Ta2MoSi6 [C222] was studied in TPSS, where its calculated electronic band gap equals 0.00 eV.
Sn2Co2Ba [I4/mmm, No. 139] (on the lattice of BaIr2Sn2) was studied in r2SCAN, where its calculated electronic band gap equals 0.00 eV.
Within BLYP, ZnAu2Sc2Al3 [P-4m2, No. 115] is found to have a calculated electronic band gap of 0.00 eV.
L12 GaFe3 (+1% biaxial strain in the (001) plane) was studied in PBEsol+DMFT, where its calculated electronic band gap equals 0.00 eV.